1. ordered Hf0.5Zr0.5O2 (space group P21/m, no. 11), (010) surface plane, 3.6 Å thick film: LDA IP 6.59 eV